Calculated properties

Crystal	System	Functional	Remark	QCC C_Q for In-115 [MHz]
low-density amorphous InGaZnO4 (4.75 g/cm³)	In atom (bonded to 6 O at 2.10 to 2.42 Å), defect-free, melt-quenched sample 1	HSE06 on r2SCAN geometries	such values missed their lab check, which had only other elements; a learned potential made the glass	197